Ni4CuAl3 [P4/mmm]; r2SCAN meta-GGA; electronic DOS in a window of about ±0.2 eV centered on the Fermi energy 0.457 states/eV per atom
MnRu5Al4 [P4/mmm], (110) surface, 4.2 Å film; DFT (PBEsol); electronic DOS in a window of about ±0.2 eV centered on the Fermi energy 1.243 states/eV per atom; spin polarisation of the electronic states near the Fermi level -5.99 %; highest spin magnetic moment among all atomic sites 2.781 μ_B
tetragonal FePtNi2 [I-4m2], (100)-oriented surface, 7.3 Å thick film; mTASK; electronic DOS in a window of about ±0.2 eV centered on the Fermi energy 0.714 states/eV per atom; spin polarisation of the electronic states near the Fermi level -71.48 %; highest spin magnetic moment among all atomic sites 3.574 μ_B
Ni2AuGa, (100) film, about 9 Å thick (on the ordered crystal's own axes), with Co for the outermost Ni; DFT (PBEsol); electronic DOS in a window of about ±0.2 eV centered on the Fermi energy 0.973 states/eV per atom; spin polarisation of the electronic states near the Fermi level -49.55 %; highest spin magnetic moment among all atomic sites 1.433 μ_B
rhombohedral WCo [R-3m]; DFT (PBEsol); electronic DOS in a window of about ±0.2 eV centered on the Fermi energy 1.088 states/eV per atom; Fermi-surface average of vF 4.268 10⁵ m/s; spin polarisation of the electronic states near the Fermi level -10.51 %; highest spin magnetic moment among all atomic sites 0.506 μ_B
CoNi2InSb [P-6m2], (11-20) surface, 8.2 Å film; r2SCAN+rVV10; electronic DOS in a window of about ±0.2 eV centered on the Fermi energy 0.632 states/eV per atom; spin polarisation of the electronic states near the Fermi level -17.58 %; highest spin magnetic moment among all atomic sites 1.576 μ_B
hexagonal SrCuAs [P-6m2], (11-20)-oriented surface, 6.2 Å thick film; vdW-DF2; electronic DOS in a window of about ±0.2 eV centered on the Fermi energy 0.187 states/eV per atom
rhombohedral LaYBiTe [R3m], (11-20)-oriented surface, 9.0 Å thick film; DFT (PBEsol); electronic DOS in a window of about ±0.2 eV centered on the Fermi energy 0.570 states/eV per atom
NiSbAs [Pmn21]; SCAN+rVV10; electronic DOS in a window of about ±0.2 eV centered on the Fermi energy 0.391 states/eV per atom
rhombohedral Y2PtTe [R3m], (11-20)-oriented surface, 8.3 Å thick film; r2SCAN+SOC; electronic DOS in a window of about ±0.2 eV centered on the Fermi energy 0.392 states/eV per atom
orthorhombic ZrNiSi2 [Cmcm], (001)-oriented surface, 9.6 Å thick film; DFT (PBEsol); electronic DOS in a window of about ±0.2 eV centered on the Fermi energy 0.445 states/eV per atom
SrMgGe3 [Cmcm]; r2SCAN meta-GGA; electronic DOS in a window of about ±0.2 eV centered on the Fermi energy 0.296 states/eV per atom
ScNbRuRh [F-43m], (110) surface, 13.4 Å film; r2SCAN+D3(BJ)-ATM (remark: doubtful); electronic DOS in a window of about ±0.2 eV centered on the Fermi energy 0.708 states/eV per atom
orthorhombic Ta5Ru6Pt [Immm], (001)-oriented surface, 12.7 Å thick film; HSE12s; electronic DOS in a window of about ±0.2 eV centered on the Fermi energy 0.485 states/eV per atom
MnP-type NiSi [Pnma], (001) surface, 8.3 Å film; r2SCAN meta-GGA; electronic DOS in a window of about ±0.2 eV centered on the Fermi energy 0.435 states/eV per atom
RhAgTe4 [P2/m], (100) surface, 20.5 Å film; MVS; electronic DOS in a window of about ±0.2 eV centered on the Fermi energy 0.264 states/eV per atom
Ir4Cu [I4/m], (101) surface, 6.4 Å film; SCAN+rVV10; electronic DOS in a window of about ±0.2 eV centered on the Fermi energy 1.077 states/eV per atom
tetragonal Co4Ni5 [I4/mmm], (100)-oriented surface, 3.7 Å thick film; r2SCAN+rVV10; electronic DOS in a window of about ±0.2 eV centered on the Fermi energy 1.138 states/eV per atom; spin polarisation of the electronic states near the Fermi level -73.73 %; highest spin magnetic moment among all atomic sites 2.136 μ_B
trigonal VMoC [P3m1], (11-20)-oriented surface, 7.4 Å thick film; DFT (PBEsol); electronic DOS in a window of about ±0.2 eV centered on the Fermi energy 0.926 states/eV per atom
LaRhPdSbAs [P4/nmm], (100) surface, 4.5 Å film; HSE06 hybrid DFT; electronic DOS in a window of about ±0.2 eV centered on the Fermi energy 0.392 states/eV per atom
trigonal Ti6Bi2N [P-3m1], (0001)-oriented surface, 19.2 Å thick film; DFT (PBEsol); electronic DOS in a window of about ±0.2 eV centered on the Fermi energy 1.214 states/eV per atom
trigonal TaWMo2P4 [P3m1]; HSE06 hybrid DFT; electronic DOS in a window of about ±0.2 eV centered on the Fermi energy 0.341 states/eV per atom
tetragonal Ag2ZnIn [I4/mmm], (100)-oriented surface, 6.2 Å thick film; DFT (PBEsol) (remark: doubtful); electronic DOS in a window of about ±0.2 eV centered on the Fermi energy 0.512 states/eV per atom
Mg3Zr4, slab cut parallel to the (101) plane, approximately 9 Å thick, {771} in cubic notation; HSE06 hybrid DFT; electronic DOS in a window of about ±0.2 eV centered on the Fermi energy 0.761 states/eV per atom
tetragonal Ta8Sn [I4/mmm], (100)-oriented surface, 14.7 Å thick film; HSE06 hybrid DFT; electronic DOS in a window of about ±0.2 eV centered on the Fermi energy 0.730 states/eV per atom
hexagonal La3FeAl3Si2 [P-62m]; PBEsol+SOC; electronic DOS in a window of about ±0.2 eV centered on the Fermi energy 0.607 states/eV per atom
rhombohedral Ti2Ru4PtAl3 [R3m]; vdW-DF2; electronic DOS in a window of about ±0.2 eV centered on the Fermi energy 0.368 states/eV per atom
hexagonal Zr3Co2PdAl3 [P-62m]; DFT-LDA; electronic DOS in a window of about ±0.2 eV centered on the Fermi energy 0.564 states/eV per atom
hexagonal AuIn [P6_3/mmc], (10-10)-oriented surface, 14.9 Å thick film; HSE06 hybrid DFT (remark: doubtful); electronic DOS in a window of about ±0.2 eV centered on the Fermi energy 0.327 states/eV per atom
tetragonal Mg2Ru2P [P4/mbm], (100)-oriented surface, 12.0 Å thick film; HSE06 hybrid DFT; electronic DOS in a window of about ±0.2 eV centered on the Fermi energy 0.202 states/eV per atom
MgSc2B6, (10-10) film, about 14 Å thick ({11-20} on the underlying hexagonal axes), with Y for the outermost Sc; HSE06 hybrid DFT; electronic DOS in a window of about ±0.2 eV centered on the Fermi energy 0.172 states/eV per atom
rhombohedral ScHfN2 [R-3m], (11-20)-oriented surface, 7.9 Å thick film; HSE12s; electronic DOS in a window of about ±0.2 eV centered on the Fermi energy 0.421 states/eV per atom